{"compound": "F2 Rb1 Tl1", "space_group": "Fd-3m, No. 227", "method": "r²SCAN", "B0 [GPa]": 35}
{"compound": "Au2 Mo1", "space_group": "Immm, No. 71", "method": "r²SCAN", "B0 [GPa]": 155}
{"compound": "BaPbV2O6", "space_group": "Fm-3m", "method": "PBE", "B0 [GPa]": 172}
{"compound": "Eu1 N1 O2 W1", "space_group": "P4/mmm, No. 123", "method": "r²SCAN", "B0 [GPa]": 235}
{"compound": "Co1 O6 U2", "space_group": "P321, No. 150", "method": "r²SCAN+U", "B0 [GPa]": 151}
{"compound": "Be3 Ca1 O4", "space_group": "Ama2, No. 40", "method": "r²SCAN", "B0 [GPa]": 140}
{"compound": "Ga1 La1 Ni2 Si1", "space_group": "I4mm, No. 107", "method": "r²SCAN", "B0 [GPa]": 107}
{"compound": "TaOs", "space_group": "P4/mmm", "method": "PBE", "B0 [GPa]": 284}